First-principles data

When interstitial H in amorphous InGaZnO4 (cooled at 3 K/ps) (mean over sites, Fermi level at the conduction band minimum, against ½H2) is calculated with DFT-HSE06 (remark: a learned potential made the glass; not checked against measurements), the formation energy in charge state +1 is -0.69 eV and the formation energy E_f of the -1 charge state (-1 state restricted to the hydride) is 1.18 eV. When the reaction HfCp2Cl2 → Hf(C5H5)2Cl* + Cl* (HfCp2Cl2 = dichlorobis(cyclopentadienyl)hafnium) on clean C54-TiSi2(001) (supercell area 1.57 nm², p_gas = 10 Pa) is calculated with transition-state theory on rev-vdW-DF2//r2SCAN+rVV10 (remark: this method missed its lab check on sticking probabilities; the adsorbed molecule has a nearly broken bond; the product can fall back, so it assumes a further step that takes 1 s; the slab has a lower form; with estimated vibrations), the common logarithm of the net per-site reaction rate in s⁻¹ at 150 °C, competition from other reactions ignored is -6.6, the common logarithm of the net per-site reaction rate in s⁻¹ at 250 °C, competition from other reactions ignored is -5.4, the common logarithm of the net per-site reaction rate in s⁻¹ at 350 °C, competition from other reactions ignored is -4.6 and the common logarithm of the net per-site reaction rate in s⁻¹ at 450 °C, competition from other reactions ignored is -4.0. When SiHCl2 on the Si-terminated (10-12) surface of TaSi2 is calculated with RPBE//rev-vdW-DF2 (remark: the same calculation in rev-vdW-DF2 missed its lab check; some starts fell apart, so it may be short-lived), the formation energy E_f with respect to gaseous HCl, SiH4 and H2 is -1.51 eV. When the O-centered Hf₂O dangling bond near the monolayer WSe2–amorphous HfO2 interface after H addition (z = 1.1 Å into amorphous HfO2, with z = 0 at interface 1) is calculated with HSE06+D3(BJ) (remark: one site in one model), the total spin magnetisation in charge state 0 is 0.00 μB. We ran rev-vdW-DF2//r2SCAN+rVV10 on MoO2Cl2 adsorbed on a full inhibitor layer of bis(dimethylamino)dimethylsilane (bound by SiMe2(NMe2)2 + H* → SiC4H12N* + C2H7N; 2.0 per nm²), less one molecule per cell, on OH/NH-covered β-Si3N4(0001), with 6.0 OH nm⁻² and 6.0 NH nm⁻² (surface cell area 1.50 nm²) (remark: not checked against measurements; the slab has a lower form) and found that its energy change on adsorption of the intact molecule (negative if bound) is -0.75 eV. We ran DFT-PBEsol on baddeleyite-type (P21/c) Hf0.75Zr0.25O2 with 1.56% of O sites left empty and no charge compensation of the vacancies (zero external stress, random alloy modelled by one Hf24Zr8O63 SQS) (remark: not checked against measurements) and found that its minimum pseudocubic lattice parameter is 5.102 angstrom, its intermediate pseudocubic lattice constant is 5.188 angstrom and its largest pseudocubic lattice parameter is 5.269 angstrom. When an Cu atom occupying an Ta site in amorphous Ta50C25N25 (mean across local environments, one per site) is calculated with PBEsol on r2SCAN geometries (remark: not checked against measurements; a learned potential made the glass; some hops differ from the host atom's; only 1 site gave a value; sites were chosen for an easy hop of the host's atom), the vacancy-hop activation energy relative to Ta self-diffusion (migration barrier difference minus binding energy) is -0.32 eV. We ran DFT-r2SCAN on a self-supporting film (orientation (010), thickness 0.67 nm) of NiSi [Pnma] (slab of 4 atomic layers, ordered O adlayer (3.5 atoms/nm²) on the top surface) (remark: this method missed its lab check on elements' work functions) and found that its work function Φ averaged over both faces is 4.88 eV. We ran DFT-r2SCAN on interstitial La in a-SiN:H with 20 at.% H (in the +1 charge state, mean over the most stable site of each cell) (remark: the glass is a bond-switching model; the guest binds to a flaw of the glass in some cells) and found that its Q_B(La) is 2.08 e and its total magnetization is 0 μB. When the transition state of the gas-phase ligand exchange Rh(acac)(cod) + Zn(C2H5)2 → Rh(C2H5)(cod) + Zn(C2H5)(acac) (singlet path; acac: acetylacetonate, cod: 1,5-cyclooctadiene) is calculated with ωB97X-D3(BJ), the imaginary frequency magnitude is 53 cm-1 and the Hirshfeld group charge Q of the atoms originating from the first reactant is 0.05 e. We ran DFT-r2SCAN on oxygen interstitial (O_i) in a-In-Ga-Zn-O with In:Ga:Zn = 4:1:1 (remark: a learned potential made the glass; not checked against measurements, and a related check on crystals missed) and found that its SD of the (0/-2) CTL over sites is 0.24 eV and its standard deviation of ε(0/-2) − E_VBM across sites is 0.23 eV. We ran optB88-vdW//rev-vdW-DF2 on CH3C(O)CHC(CH2)O adsorbed on the Al/Sc-terminated Al3Sc(111) surface (remark: the same calculation in rev-vdW-DF2 missed its lab check) and found that its formation energy E_f with respect to gaseous CH4, H2O and H2 is 2.97 eV.